First-principles data

| Formula | Space group | Functional | Atomic volume [Å3/atom] |
|---|---|---|---|
| Y4O4TeSe | Cmmm | PBEsol | 17.9 |